First-principles data

Al4GeO8 (C2/m) by optB88-vdW => electron effective mass 0.43 m0
RuWO4 (I41md) by RPA@r2SCAN (remark: doubtful: the cell and its end members may not have kept one structure) => mixing energy relative to RuO2 and WO2 in the P42/mnm structure -185.1 meV/atom
InScS2 (R-3m), biaxial ε_∥ = -0.5%, (0001) plane by LDA => computed energy band gap 0.3 eV
Zn4AuPt3 (P4/mmm) by PET-MAD-S 1.6 (machine-learned potential) => E_form -0.5 eV/atom